First-principles data

Formula	Space group	Functional	Lowest q = 0 optical phonon frequency ν<sub>opt</sub> (minus sign if imaginary) [1/cm]	Directionally averaged lattice thermal conductivity κ<sub>L</sub> at 300 K [W/(m K)]	Lattice thermal conductivity perpendicular to the c axis at 300 K [W/(m K)]	c-axis κ<sub>lat</sub> at 300 K [W/(m K)]	Isotopically pure lattice thermal conductivity κ<sub>pure</sub> at 300 K, averaged over x, y and z [W/(m K)]
ordered In<sub>0.5</sub>Ga<sub>0.25</sub>Al<sub>0.25</sub>As	P-4m2, tetragonal	PET-OMat-S+D3(BJ) (machine-learned potential)	46.12	15.64	16.96	13.01	15.69